[r2SCAN meta-GGA] amorphous In-Zn-O with In:Zn = 1:1, In atom (bonded to 6 O; to 5 O without the defect; 2.04 Å from the defect) at an O vacancy holding one H (charge +1; as H on metal; the missing O was bonded to 3 In and 1 Zn; nearest metals In at 2.0 Å, In at 2.3 Å, In at 2.5 Å, Zn at 2.6 Å and Zn at 2.6 Å) (remark: not checked against measurements; a learned potential made the glass; without the cell's charged background, about 0.2 eV higher per unit of positive charge; with the core hole its sign may differ): initial-state indium 1s core-electron binding energy minus its mean value in the film without defects = -0.24 eV, initial-state chemical shift of the In 1s XPS binding energy from the same atom's defect-free value = -0.52 eV
[TASK on r²SCAN geometries] InAs:Se (F-43m, N_Se = 5.6×10²⁰ cm⁻³, 3.12% of As sites), periodically arranged neutral impurities, cell dimensions from r2SCAN+rVV10 for the undoped crystal, no spin-orbit interaction (remark: not checked against measurements): number of conduction-band electrons per donor = 1
[transition-state theory on rev-vdW-DF2//r²SCAN+rVV10] amorphous TiO2 with 4.1 OH per nm², reaction O-H* + TiCl4 → O-TiCl3* + HCl, 1.46 nm² cell, gas at 10 Pa (remark: this method missed its lab check on sticking probabilities; a higher saddle may lie on the way; one patch of a glass that a learned potential made): log10 of the reverse rate constant in s⁻¹ at 250 °C = 10.8, base-10 logarithm of the reactive sticking coefficient, 250 °C = 0.0
[r²SCAN+rVV10] amorphous SiO₂ with 4.1 OH per 100 Å² of surface, reaction [C5H15N2Si]* + Ru(tmm)(CO)3 → [C5H15N2Si]Ru(tmm)(CO)2* + CO (Ru(tmm)(CO)3 = tricarbonyl(trimethylenemethane)ruthenium) at a full inhibitor layer of tris(dimethylamino)(methyl)silane (bound by SiMe(NMe2)3 + H* → SiC5H15N2* + C2H7N; 1.4 per nm²), less one molecule per cell,, supercell area of 1.45 nm² (remark: an unconfirmed saddle; one patch of a glass that a learned potential made; the slab has a lower form): reacting Ru-N distance at the transition state = 2.97 angstrom, reacting Ru-C distance at the transition state = 2.66 angstrom
[r²SCAN+rVV10] Mo_3/RuO₂(110) (clean surface), best structure from the search, no reaction with the substrate (remark: this method missed its lab check; rests on an intact structure that is metastable against reacting with the surface; the slab's magnetism may be an artefact): island binding energy per atom with respect to well-separated adatoms (> 0 if bound) = 0.92 eV, excess energy per atom relative to the bulk metal = 0.78 eV, E_bind per atom, free-atom reference (positive = stable) = 5.21 eV
[scalar-relativistic LDA] isolated system of one neutral argon atom and one neutral vanadium atom, lowest electronic state found, unrestricted calculation (remark: unlike r2SCAN's): N↑ − N↓ at 0.25 Å separation = 1, N↑ − N↓ at 0.4 Å separation = 1, N↑ − N↓ at 0.8 Å separation = 1, N↑ − N↓ at 1.1 Å separation = 3, N↑ − N↓ at 1.3 Å separation = 3, N↑ − N↓ at 1.4 Å separation = 3
[DFT (PBEsol)] TiN (Fm-3m), randomly placed C atoms on N sites, 12.0 per 100 lattice sites, or 24% of the N sites: typical dNN(C–C) = 2.99 angstrom, typical interatomic distance from carbon to the closest nitrogen atom = 2.98 angstrom, typical interatomic distance from carbon to the closest titanium atom = 2.10 angstrom, typical dNN(N–N) = 2.97 angstrom, typical interatomic distance from nitrogen to the closest titanium atom = 2.11 angstrom, typical dNN(Ti–Ti) = 2.97 angstrom
[r²SCAN + Landauer transport] asymmetric CSL boundary of fcc Rh with an O interstitial, Σ75, 52.2°, (3 4̄ 0)/(2 1̄1 10), number 1 of 164 candidate sites, most stable first, ranked by a machine-learned force field, solute areal density 0.92 nm⁻² (remark: this method missed its lab check on pure metals' clean boundaries): additional specific resistance due to the solute = 0.012 fΩ m², RA = 0.426 fΩ m², mean reflection coefficient for electrons arriving from the (3 4̄ 0) grain = 50.1 %, mean reflection coefficient for electrons arriving from the (2 1̄1 10) grain = 49.6 %, Landauer conductance per unit area = 1.168 ×10¹⁵ S/m²